| formula | space group | system | functional | remark | surface energy [J/m²] |
|---|---|---|---|---|---|
| Zn₄AgBa₅ (101) | P4/mmm, no. 123 | 11.8 Å thick film | GGA-PBEsol | - | 0.6 |
| Zn₃SeTe₂ (101̄0) | P6₃mc, no. 186 | 7.2 Å thick film | DFT-LDA | doubtful: it includes the strain energy of another functional's geometry | 0.4 |